compound  space group  case  method  remark  result
Cu3VTe3S  R3m  at 600 K  r2SCAN  -  phonon frequency below which 50% of the heat is carried 35 1/cm; phonon frequency below which 90% of the heat is carried 62 1/cm
hexagonal titanium monotelluride (TiTe)  P63/mmc, #194  -  r2SCAN  has imaginary modes; without LO-TO splitting  maximum zone-center phonon frequency (no LO-TO splitting) 247 1/cm
cubic LiNiH3  Pm-3m, #221  -  r2SCAN  -  (1/ρ)(dρ/dT) at 300 K 0.67 % per K; electrical resistivity at 77 K 0.12 μΩ·cm; 8 nm wire resistivity at 300 K along the best of three axes 8.1 μΩ·cm; current-weighted average electron MFP ⟨ℓ⟩ at 300 K 33 nm; Drude scattering time τ at 300 K 35 fs; electronic thermal conductivity from the Wiedemann–Franz law at 300 K 210 W/(m·K)
YAB (YAl3(BO3)4)  R32  electrons  r2SCAN with spin–orbit coupling  -  maximum power factor divided by relaxation time at 300 K 12 ×10¹⁰ W/(m K² s); maximum power factor divided by relaxation time at 600 K 14 ×10¹⁰ W/(m K² s); maximum power factor divided by relaxation time at 900 K 12 ×10¹⁰ W/(m K² s)
rhombohedral Ba2Sr(AsO4)2  R-3m, #166  p-type carriers  r2SCAN with spin–orbit coupling  -  S at carrier concentration 1e+18 cm⁻³ and T = 300 K 709 uV/K; S at carrier concentration 1e+19 cm⁻³ and T = 300 K 511 uV/K; S at carrier concentration 1e+20 cm⁻³ and T = 300 K 316 uV/K; S at carrier concentration 1e+21 cm⁻³ and T = 300 K 140 uV/K
Mo6Co7 μ phase  -  at 300 K  r2SCAN  metallic, and in good metals electrons carry most of the heat; the lattice part leaves out scattering by electrons, so may be too high  lattice thermal conductivity κL 12 W/(m·K); lattice thermal conductivity without isotope scattering 12 W/(m·K); lattice thermal conductivity at a grain size of 100 nm 8.0 W/(m·K); lattice component of thermal diffusivity 3.8 mm²/s; volumetric heat capacity at constant volume 3.00 MJ/(m³ K); heat-capacity-weighted anharmonic phonon linewidth as a percentage of frequency 0.52
monoclinic NaErO2  C2/c, #15  -  r2SCAN  -  max. phonon frequency 598 1/cm; highest longitudinal-optic mode frequency at the Brillouin zone centre 595 1/cm; ⟨ωph⟩ 284 1/cm; Debye temperature from the first moment of the phonon density of states 545 K; maximum phonon gap width Δω_max 14 1/cm; zero-point energy 52.8 meV per atom
perovskite praseodymium gallate  -  at 600 K  r2SCAN  -  frequency at 50% cumulative lattice thermal conductivity for 100 nm grains 71 1/cm; frequency at 90% cumulative lattice thermal conductivity for 100 nm grains 408 1/cm